Computed values

[r²SCAN+rVV10] B_Al at the 180° domain wall parallel to (10-10) in hexagonal wurtzite AlN, IDB*-type inversion domain wall (zigzag), defect in the 0 charge state, areal defect density 1/185 Å⁻²: smallest B bond length, most stable domain-wall configuration = 1.65 Å, q_Bader(B) at the most stable domain-wall site = 2.19 e, min. B bond length (preferred domain) = 1.66 Å, net Bader charge of B in the lower-energy domain = 2.18 e